Computed values

Task: estimate the r2SCAN result for the potassium lanthanum iodide KLaI₄ (No. 123).
Answer: C33 28.21 GPa, C44 3.77 GPa, VRH Poisson's ratio 0.321, longitudinal wave velocity of the polycrystalline aggregate 2.649 km s⁻¹, polycrystalline transverse sound velocity 1.361 km s⁻¹ and Debye temperature from elastic constants 129.0 K

Q: What does PBEsol give for the aluminum ruthenium nickel carbide AlRuNi₂C (No. 123)?
A: The C33 is 540.3 GPa, the C44 is 85.57 GPa, the VRH Poisson's ratio is 0.313, the longitudinal wave velocity of the polycrystalline aggregate is 7.021 km s⁻¹, the polycrystalline transverse sound velocity is 3.661 km s⁻¹ and the Debye temperature from elastic constants is 546.8 K.

Task: estimate the rVV10 result for Sc₂SeTe₂ (No. 166).
Answer: C33 50.01 GPa, C44 14.19 GPa and VRH Poisson's ratio 0.243

Task: estimate the r2SCAN result for Co₂AlSn₂ intermetallic (No. 164).
Answer: C33 252.9 GPa, C44 80.05 GPa, VRH Poisson's ratio 0.278, longitudinal wave velocity of the polycrystalline aggregate 5.437 km s⁻¹, polycrystalline transverse sound velocity 3.014 km s⁻¹ and Debye temperature from elastic constants 398.1 K